DFT results

tetragonal nickel niobate [P4₂/mnm]; r2SCAN+U; shortest Nb–O distance: 1.97 Å; shortest Ni–O distance: 2.07 Å
C19H20O [Cmc21]; r2SCAN+rVV10; shortest C–H distance: 1.08 Å; shortest C–O distance: 1.22 Å; shortest C–C bond length: 1.39 Å
monoclinic gadolinium titanate [C2/m]; r²SCAN; shortest Ti–O distance: 1.82 Å; shortest Gd–O distance: 2.26 Å
Sb2OSe2 [C2/m]; r2SCAN+rVV10; shortest Sb–O distance: 2.02 Å; shortest Sb–Se distance: 2.58 Å
monoclinic ordered TiTe₀.₅Se₁.₅ [Pm]; r2SCAN+rVV10; shortest Ti–Se distance: 2.53 Å; shortest Ti–Te distance: 2.78 Å
monoclinic Ba₃CuAu [C2/m]; r2SCAN+rVV10; shortest Cu–Cu bond length: 2.41 Å; shortest Ba–Cu distance: 3.15 Å; shortest Ba–Au distance: 3.31 Å
Sr5Ir3O12 [P-62m]; r²SCAN; shortest Ir–O distance: 1.95 Å; shortest Sr–O distance: 2.49 Å
Zn2SeS [P3m1]; r²SCAN; shortest Zn–S distance: 2.33 Å; shortest Zn–Se distance: 2.42 Å
PuH2Br [R-3m]; r2SCAN+rVV10; shortest Pu–H distance: 2.23 Å; shortest H–Br distance: 2.96 Å
rhombohedral germanium phosphide [R3̄m]; r2SCAN+rVV10; shortest Ge–P distance: 2.34 Å
V2Te2O7F2 [P-1]; r2SCAN+U+rVV10; shortest V–O distance: 1.61 Å; shortest Te–O distance: 1.88 Å; shortest V–F distance: 1.94 Å
tetragonal YbMn₂Si₂ [I4/mmm]; r²SCAN; shortest Si–Si bond length: 2.38 Å; shortest Mn–Si distance: 2.45 Å; shortest Yb–Si distance: 3.07 Å
monoclinic FeTaTe₃ [P2₁/m]; r2SCAN+rVV10; shortest Fe–Te distance: 2.55 Å; shortest Ta–Te distance: 2.77 Å
tetragonal ferrous sulfide; r2SCAN+rVV10; shortest Fe–S distance: 2.29 Å
Y3TaO7 [C2221]; r²SCAN; shortest Ta–O distance: 1.93 Å; shortest Y–O distance: 2.20 Å
trigonal Ba₅Cr₅O₁₄ [P3̄m1]; r²SCAN; shortest Cr–O distance: 1.68 Å; shortest Ba–O distance: 2.66 Å
tetragonal ordered ZnSe₀.₂S₀.₈ [I4̄m2]; r²SCAN; shortest Zn–S distance: 2.34 Å; shortest Zn–Se distance: 2.43 Å
orthorhombic Ba₂PdO₃ [Immm]; r²SCAN; shortest Pd–O distance: 2.05 Å; shortest Ba–O distance: 2.66 Å
triclinic BaCuGa [P1̄]; r2SCAN+rVV10; shortest Cu–Ga distance: 2.43 Å; shortest Ba–Cu distance: 3.20 Å
orthorhombic La₃NbO₄Se₂F₂ [Pnma]; r²SCAN; shortest Nb–O distance: 1.81 Å; shortest La–F distance: 2.41 Å; shortest La–O distance: 2.51 Å; shortest Nb–Se distance: 2.98 Å; shortest La–Se distance: 3.06 Å
c-silicon; r²SCAN; shortest Si–Si bond length: 2.36 Å
hexagonal DyRhBi [P6̄2m]; r²SCAN; shortest Rh–Bi distance: 2.82 Å; shortest Dy–Rh distance: 3.03 Å
monoclinic Zr₅N₂ [C2/c]; r²SCAN; shortest Zr–N distance: 2.25 Å
monoclinic Ag₂FeF₆ [C2/m]; r²SCAN; shortest Fe–F distance: 1.89 Å; shortest Ag–F distance: 2.26 Å